Crystal; Symmetry; Method; Remark; ΔH_f [eV per atom]; observed
Li3N; Pm-3m; PBEsol; -; -0.41; Li3N (P6/mmm): formation enthalpy -164.56 kJ/mol (298 K)
MnC4N6; P42/mnm; PET-OMat-S+D3(BJ) (machine-learned potential); not the ground state; 0.17; -
CaSnN2; P4/nmm; MACE-MPA-0 (machine-learned potential); -; -0.30; -
Zr2Sn; Pnma; PET-MAD-S 1.6 (machine-learned potential); -; -0.54; -
AgCu2AsSe4; I-42m; r2SCAN+D4; -; -0.16; -
Al3PtCu4; P2/m; optPBE-vdW; doubtful: it includes the strain energy of another functional's geometry; -0.29; -
RuCo4Ni3; Pmmm; MS0; doubtful: it includes the strain energy of another functional's geometry; 0.00; -
La4H11F; Cm; PET-MAD-S 1.6 (machine-learned potential); -; -0.98; -